Calculated properties

RPBE on r2SCAN+rVV10 geometries gives single Au atom on free-standing monolayer 1H-WSe2 with one Se of the top layer substituted by O (remark: the same calculation in r2SCAN+rVV10 missed its lab check) an Eb at the lowest-energy site, relative to the free atom (positive = bound) of 0.27 eV, a ΔETS for atom permeation, referenced to the gas-phase atom of 4.66 eV, a lowest-energy-site energy with respect to an adatom on the pristine monolayer of -0.01 eV and a ΔETS for passing through the sheet (ref. adatom on pristine sheet) of 4.91 eV. ωB97M-V without VV10//ωB97X-D3(BJ) gives gaseous GeHI3 (name: triiodogermane) (remark: not checked against measurements) a static electronic polarizability (αxx + αyy + αzz)/3 of 20.5 Å³. RPBE//rev-vdW-DF2 gives CH3OH adsorbed on Rh(111) precovered with 6.0 CO per nm² (1.01 nm² cell) (remark: the same calculation in rev-vdW-DF2 missed its lab check on clean surfaces) an adsorption energy ΔE_ads (exothermic negative) of -0.24 eV and a ΔE_ads relative to the clean surface (positive = weaker adsorption) of -0.21 eV. r2SCAN+rVV10 gives polar orthorhombic (Pca21) ZrO2 with Y on 6.25% of the cation sites and Nb on 6.25% of the cation sites ((001) film at +2% biaxial strain, one quasi-random Zr28Y2Nb2O64 cell) a calculated density of 5.839 g/cm3 and an effective frequency of the polar lattice vibrations of 277 cm^-1. LDA on r2SCAN+rVV10 geometries predicts that a shorted capacitor of polar (Pca21) Hf0.5Zr0.5O2 (001) between Ti-ended TiN(111) electrodes (8 cation planes thick, ordered alloy, rock-salt TiN strained to fit the film, abrupt single-domain model, polarization counted from cubic fluorite, with 1 O removed for each outermost cation at its top interface) (remark: not checked against measurements; a band edge is near the Fermi level in r2SCAN+rVV10, so carriers may spill into the film; such voltages were far off in lab checks, mostly with the wrong sign) has an internal bias voltage at zero displacement field (top minus bottom electron barrier height) of -0.01 V. r2SCAN+rVV10//rev-vdW-DF2 predicts that the reaction 2 Ru(C6H6)(chd)(g) + 3 SiH4(g) → Ru2Si3(s) + 2 C6H6(g) + 6 C2H2(g) + 8 H2(g) (chd: 1,3-cyclohexadiene) (remark: this method missed its lab check, putting depositions too far uphill) has a reaction energy without zero-point or thermal corrections of 9.47 eV, a Gibbs reaction energy at 200 °C, all gases at 1 bar each of 0.85 eV, a Gibbs reaction energy at 300 °C, all gases at 1 bar each of -0.70 eV and a Gibbs reaction energy at 400 °C, all gases at 1 bar each of -2.28 eV. optB88-vdW//rev-vdW-DF2 gives ring-opening reaction of cyclo[CCCHCHCHCH]* to adsorbed CCHCHCHCHC over Mo(110) (remark: not checked against measurements) a reaction energy at infinite separation of the adsorbed species of -0.37 eV. a collision-limit estimate on ωB97M(2)//PBE0-D3(BJ) gives the gas-phase reaction Zr(iBu)(NMe2)3 → Zr(NMe2)3 + iBu (remark: not checked against measurements) an upper bound on log10(k∞/s⁻¹) at 200 °C of -12.7, an upper bound on log10(k∞/s⁻¹) at 300 °C of -6.9 and an upper bound on log10(k∞/s⁻¹) at 400 °C of -2.9. scalar-relativistic CCSD(T) predicts that a neutral Ne atom interacting with a neutral Na atom in vacuum (lowest electronic state found, relative to the separate atoms) (remark: not checked against measurements) has an interaction energy ΔE_int at 0.8 Å of 83.84 eV, an interaction energy ΔE_int at 0.9 Å of 56.68 eV, an interaction energy ΔE_int at 1 Å of 35.10 eV, an interaction energy ΔE_int at 1.1 Å of 21.48 eV, an interaction energy ΔE_int at 1.2 Å of 13.16 eV and an interaction energy ΔE_int at 1.3 Å of 8.100 eV. ωB97M-V//ωB97X-D3(BJ) gives NOI⁻(g, loosely bound complex) → NO⁻(g) + I(g) (remark: not checked against measurements) an E_diss at 0 K of 2.94 eV. PBEsol ΔSCF on r2SCAN+rVV10 geometries predicts that a surface Si atom (bonded to 3 Si, and to S of the adsorbate; 0.3 Å below the adsorbate-free surface's top heavy atom) beside reacted SF4 (split into FS (on Si) and 3 × F (on Si)) on unpassivated silicon (100) in the p(2×2) tilted-dimer structure (coverage 0.85 per nm²) (remark: its lab check passed, but had no case like this; other products may be lower) has a binding energy Eb of the silicon 2p3/2 level with respect to the vacuum level of the surface without adsorbates (calibrated to one measured line) of 104.63 eV and a ΔBE(Si 2p3/2) vs. the substrate peak of 0.29 eV. r2SCAN gives P impurity at the (21-31) twin boundary of hcp Ru (substituting for Ru 0.9 Å from the boundary plane, one solute atom per 0.93 nm²) (remark: this method missed its lab check) an impurity segregation energy with respect to the substitutional position in bulk Ru (negative = attractive) of -1.84 eV. RPBE ΔSCF on r2SCAN+rVV10 geometries gives a Ta atom (bonded to 5 Cl, and to 3 Ir of the surface) of intact adsorbed TaCl5 on bare Ir(111) slab (coverage 0.98 per nm²) (remark: not checked against measurements; less sure for a transition metal in a compound) a XPS chemical shift of Ta 4f7/2 vs. Ta bonded to 5 Cl in TaCl5(g) (adsorbate-free surface work function added) of -3.75 eV. r2SCAN+rVV10 gives Ti(NMe2)4 adsorbed on bare C54-TiSi2(001) (coverage 0.64 per nm², intact) (remark: not checked against measurements; partly dissociated, with a bond stretched by over 18%; the thin slab distorts; the surface is metastable, as it has a lower form) an adsorbate binding energy Eb (more negative = stronger binding) of -2.95 eV. r2SCAN predicts that β-Ga2O3:Ce (C2/m, [Ce] = 9.5×10²⁰ cm⁻³, on 2.5% of Ga sites) (periodic array of neutral dopants, site beside 6 O, at the undoped r2SCAN lattice, no spin-orbit coupling) (remark: not checked against measurements; dopant states pin the Fermi level, so the carrier count is an estimate) has a Fermi energy measured from the bottom of the conduction band for rigid filling of the undoped host bands with as many electrons of 0.532 eV and a N(EF) of the undoped host with rigid bands filled to the same electron concentration of 9.2e+20 per eV per cm³. HSEsol gives Y_Zr in zircon (ZrSiO4) (in its lowest form at each charge) (remark: the supercell may bias an open shell's anisotropy; not checked against measurements) a lowest of the three principal elastic dipole components, charge +1, Fermi level pinned to the VBM (positive = lattice dilation) of 12.3 eV, a second-largest principal value of the elastic dipole tensor Pij at q = +1 with the Fermi level at the valence band edge (positive sign for expansion) of 13.1 eV and a most positive principal value of the elastic dipole tensor for charge state +1, Fermi level pinned at the VBM (positive for an expansive defect) of 18.1 eV. PBE0-D3(BJ)//ωB97X-D3(BJ) predicts that cleavage of the TaH2–Cl bond in gas-phase TaH2Cl (remark: not checked against measurements; a ground state's spin is unsure) has a bond dissociation energy at 0 K of 5.19 eV. r2SCAN+rVV10 predicts that Zn/Nb co-doped rocksalt GaN with 25% Zn and 12.5% Nb on the cation sites (stress-free, one quasi-random Ga30Zn12Nb6N48 cell) has an effective number of nearest neighbors of N of 5.6 and an average first-shell bond length of N of 2.123 Å. PBE0-D3(BJ)//ωB97X-D3(BJ) gives gaseous ZrH3(SH) (name: trihydrido(sulfanyl)zirconium) (remark: not checked against measurements) an IP_vert of 10.12 eV, an adiabatic ionization potential with rearrangement of the cation of 7.97 eV, an EA (vertical) of 0.77 eV, an EA (adiabatic) of 1.19 eV and an anion VDE of 1.39 eV. ωB97M-V//ωB97X-D3(BJ) predicts that the gas-phase formation of Zr(SiHCl2)Cl3 and HCl from ZrCl4 and SiH2Cl2 by silylation (remark: not checked against measurements) has a ΔH‡ (298 K, singlet path, vs. separated reactants) of 189.9 kJ mol⁻¹. PBE0-D3(BJ)//ωB97X-D3(BJ) gives the gas-phase dissociative electron attachment e⁻ + Ni(CO)3(PMe3) → Ni(CO)2(PMe3)⁻ + CO (remark: not checked against measurements; the double hybrid and the other functionals disagree) a reaction threshold energy from thermochemistry at 0 K of 0.84 eV. r2SCAN+rVV10 predicts that the reaction O-AlMe(OiPr)* + H2O → O-Al(OH)(OiPr)* + CH4 (co-reactant's ligand exchange; following O-H* + AlMe2(OiPr) → O-AlMe(OiPr)* + CH4; the grafted Al is bonded to two O of the surface) on OH-covered a-InGaZnO4 with 6.9 OH nm⁻² (1.16 nm² cell) (remark: not checked against measurements; one patch of a glass that a learned potential made) has an E_ads before reaction (negative = bound) of -0.93 eV, a reaction energy after desorption of the gaseous product, relative to the separated reactants of -1.45 eV, a reaction energy to the adsorbed product state, referenced to the separated reactants, before desorption of -1.63 eV and a desorption energy E_des (gaseous product) of 0.18 eV. RPBE on rescaled r2SCAN geometries predicts that one additional F atom incorporated in an amorphous Mo2C matrix (in one cell, at the highest saddle of the easiest endless path, with nearby atoms Mo 2.04, Mo 2.12, Mo 2.28, C 2.30, Mo 2.50, Mo 2.58 Å away, without zero-point energy) (remark: not checked against measurements; a site's energy may be too low, if the glass itself settled; a most stable site has a host atom moved to another place, and a lower one may have been missed; for H in metallic glasses such barriers are mostly above the measured ones; a learned potential made the glass) has an Ea for diffusion of 2.29 eV. CCSD(T)//ωB97X-D3(BJ) predicts that the O⁺ + C + 2e⁻ channel in the electron ionization of gas-phase CO (remark: not checked against measurements) has a reaction threshold energy from thermochemistry at 0 K of 24.50 eV. r2SCAN gives P substituting for Al at the Σ11 (113)[1-10] symmetric tilt grain boundary in L12 Al3Sc (substituting on the most compressed Al site, one solute atom per 1.11 nm²) (remark: not checked against measurements) a solute binding energy relative to a substitutional site in bulk Al3Sc, negative if bound of -0.41 eV. r2SCAN predicts that Ag_Al in AlN (in its lowest form at each charge) (remark: not checked against measurements) has a lowest of the three principal elastic dipole components, charge -1, Fermi level pinned to the VBM (positive = lattice dilation) of 3.7 eV, a second-largest principal value of the elastic dipole tensor Pij at q = -1 with the Fermi level at the valence band edge (positive sign for expansion) of 18.1 eV and a most positive principal value of the elastic dipole tensor for charge state -1, Fermi level pinned at the VBM (positive for an expansive defect) of 18.1 eV. B3LYP-D4/C-PCM gives the second transition state in the aqueous oxidation of the Si-H bond of Si(OSiH3)3-H (a cluster model of silicon's native oxide) by HOCl (3 further explicit waters, etchant at 1 mol/L, multistep oxidation; at this point: H-O forms, Si-H breaks and O-Cl breaks) a Si–H distance to the leaving group of 1.584 Å and a magnitude of the imaginary vibrational frequency of 397 cm^-1. r2SCAN gives an O atom (bonded to 2 In and 1 Ga; 2.26 Å from the defect) at an O vacancy (charge +2; the missing O was bonded to 2 In, 1 Ga and 1 Zn; nearest metals Ga at 1.7 Å, Zn at 2.1 Å, In at 2.4 Å, In at 2.5 Å and In at 3.5 Å) in amorphous phase of In-Ga-Zn-O with 2:3:1 cation stoichiometry (remark: not checked against measurements; a learned potential made the glass; includes a lasting rearrangement of the glass; without the cell's charged background, about 0.2 eV higher per unit of positive charge; with the core hole its sign may differ) an initial-state ΔBE(O 1s) vs. the O mean in the defect-free film of 0.10 eV and an initial-state oxygen 1s core-electron binding energy minus that of the same atom without the defect of 0.38 eV. PBE0-D3(BJ)/SMD//B3LYP-D4 with no outer waters gives the aqueous conversion of [Ce(C2O4)(H2O)6]²⁺ (square antiprismatic, singlet, ligand bound by 2 carboxyl O) to [Ce(C2HO4)(OH)(H2O)6]²⁺ (dodecahedral, singlet, ligand bound by 1 carboxyl O, protonated at carboxyl O) (balanced by liquid water; ligand, in any protonation state: oxalate) (remark: not checked against measurements) a standard ΔG at 25 °C of 18.1 kJ mol⁻¹. r2SCAN ΔSCF on r2SCAN+rVV10 geometries gives an N atom (in C10H24N3W; bonded to C and W; one of 2 alike) of the adsorbed product of the step N-H* + W(NtBu)2(NMe2)2 → N-W(NtBu)2(NMe2)* + HNMe2 on β-Si3N4(0001) with 6.0 NH2 and 6.0 NH per nm² (coverage 0.67 per nm²) (remark: its lab check passed, but had no case like this; the product may have lower forms) a binding energy Eb of the nitrogen 1s level with respect to the vacuum level of the surface without adsorbates (calibrated to one measured line) of 401.10 eV, a ΔBE(N 1s) vs. the substrate peak of 0.68 eV, an initial-state component of the N 1s binding energy shift with respect to the substrate line of 1.15 eV and a N 1s core-level shift from the substrate line (final-state part only) of -0.47 eV. r2SCAN+rVV10 gives one Co atom on free-standing monolayer 1T-TiS2 with one S vacancy in the upper face (at its deepest site) (remark: the spin state depends on the k-mesh) a Hirshfeld-partitioned spin magnetization on Co of 0.00 Bohr magnetons and a total magnetic moment of 0 Bohr magnetons. B2GP-PLYP-D3(BJ)//ωB97X-D3(BJ) gives the gas-phase dissociative electron attachment e⁻ + MoO2Cl(NEt2) → MoOCl(NEt2) + O⁻ (remark: not checked against measurements; a ground state's spin is unsure) a reaction threshold energy from thermochemistry at 0 K of 5.52 eV.